Calculated properties

Within rVV10, Er$_{Hf}$ in 1T-HfS$_2$ in P$\bar{3}$m1 (site fraction 1/9) is found to have a substitution energy E$_{sub}$ of 0.3 eV.